## GdNiO3 (Pnma)
r2SCAN+U results
volume: 11 Å³ per atom

## Pd3GeP16F48 (R3m)
r2SCAN+rVV10 results
volume: 17 Å³ per atom

## Ag3La12CaGe4S28 (P3)
r2SCANh results
volume: 23 Å³ per atom

## OsIn31Te16S32 (Cm)
r2SCAN+rVV10 results
volume: 31 Å³ per atom

## SrLaGaO4 (P212121)
DFT-r2SCAN results
volume: 15 Å³ per atom

## La2CdBi4 (P-4m2)
r2SCAN+rVV10 results
volume: 32 Å³ per atom

## ZnAg2GeTe4 (I-4)
r2SCAN+rVV10 results
volume: 30 Å³ per atom

## Bi2SbTe3 (P-3m1)
r2SCAN+D4 results
volume: 35 Å³ per atom